beta-tellurium trioxide; DD-PBE0; median ħω of optical transitions 10.53 eV
Nb3VO10 (P1); PBEsol (remark: doubtful: it relaxed to a cell whose proportions differ from the given one's by over 8%); formation energy per atom -2.61 eV/atom